{"compound": "Ca2CoZnO6", "space_group": "C2/m", "method": "GGA-PBEsol", "net moment [μB/atom]": 0.3}
{"compound": "HgAsP", "space_group": "R3m", "method": "GGA-PBEsol", "lowest optical phonon at the zone centre (negative if imaginary) [cm⁻¹]": 19.60}
{"compound": "Sr3HfTiO7", "space_group": "I4mm", "method": "r²SCAN", "hole mass (harmonic mean over directions) [m_e]": 1.430}
{"compound": "InGa3PAs2Sb", "space_group": "P1", "method": "PET-OMAD-S (machine-learned potential)", "elastic Debye temperature [K]": 281.4}
{"compound": "AgHg2InSe4", "space_group": "P1", "method": "DFT-LDA", "remark": "doubtful: it includes the strain energy of another functional's geometry", "energy of formation [eV/atom]": -0.3}
{"compound": "CsNa2TaSe3O", "space_group": "Cm", "system": "at 3 GPa", "method": "RS-DDH", "computed band gap [eV]": 4.1}
{"compound": "ScHf2NbO8", "space_group": "I-4m2", "method": "MACE-MPA-0+D3(BJ) (machine-learned potential)", "lowest optical phonon at the zone centre (negative if imaginary) [cm⁻¹]": -106.5}
{"compound": "C8H10N2O3", "space_group": "Cc", "system": "2 GPa", "method": "rVV10", "remark": "without LO-TO splitting", "top optical phonon [cm-1]": 3219}
{"compound": "PbCd2ZnSe4", "space_group": "Cm", "method": "PBEsol+D3(BJ)", "remark": "doubtful: the gap is so narrow that the bands may be crossed or inverted", "computed band gap [eV]": 0.1}
{"compound": "Ti2N2S", "space_group": "Cmc2_1", "method": "r²SCAN", "lowest optical phonon at the zone centre (negative if imaginary) [cm⁻¹]": 77.62, "mean electronic relative permittivity": 7.181, "long-wavelength refractive index (mean over directions)": 2.680}
{"compound": "Ba3Sr3Pb2SbGe3", "space_group": "C2", "system": "+2% isotropic strain within the (010) plane", "method": "HSE", "density of states within about 0.4 eV of the Fermi level [states/eV per atom]": 0.445}
{"compound": "RhPdIn2", "space_group": "Pm-3m", "method": "mBEEF", "density of states within about 0.4 eV of the Fermi level [states/eV per atom]": 0.482}
{"compound": "ZrNiSi2", "space_group": "Cmcm", "method": "r²SCAN", "energy of formation [eV/atom]": -0.8}
{"compound": "MnFeCoNi", "space_group": "I-4m2", "system": "at 3 GPa", "method": "GGA-PBEsol", "computed band gap [eV]": 0.0}
{"compound": "RbAgBr3", "space_group": "I4/m", "method": "GGA-PBEsol", "lattice constant a [Å]": 7.486, "lattice constant c [Å]": 10.68, "density [g/cm³]": 4.804, "mean distance to the nearest neighbour [Å]": 2.812, "shortest distance from Rb to its first shell of neighbours [Å]": 3.696, "longest distance from Rb to its first shell of neighbours [Å]": 3.826}
{"compound": "SrC4O4", "space_group": "I41/amd", "method": "r²SCAN", "remark": "doubtful", "hole mass (harmonic mean over directions) [m_e]": 3.259}
{"compound": "CuCo", "space_group": "Pmma", "method": "HSE", "remark": "doubtful; without LO-TO splitting", "top optical phonon [cm-1]": 246}
{"compound": "Na3VTe4", "space_group": "R3m", "method": "DFT-LDA", "volume [Å³/atom]": 28}
{"compound": "Al7P2BiSb4", "space_group": "R3m", "method": "r²SCAN", "remark": "doubtful: the gap is so narrow that the bands may be inverted", "hole mass (harmonic mean over directions) [m_e]": 0.204}
{"compound": "TaSn2PtS8", "space_group": "P3m1", "method": "HSE", "remark": "doubtful: it includes the strain energy of another functional's geometry", "energy of formation [eV/atom]": -0.6}
{"compound": "AlPO4", "space_group": "P6_222", "method": "TASK", "mean electron mass [m_e]": 0.57}
{"compound": "Mg2VO3", "space_group": "Immm", "system": "+1% uniaxial strain along [010]", "method": "HSE", "net moment [μB/atom]": 0.0}
{"compound": "Mo2IrAg2Pt3", "space_group": "Pmm2", "method": "HSE", "density of states within about 0.2 eV of the Fermi level [states/eV per atom]": 0.684}
{"compound": "MgPbSn2Te4", "space_group": "Imma", "system": "Imma ordering, 62% unlike pairs", "method": "GGA-PBEsol", "volume [Å³/atom]": 31}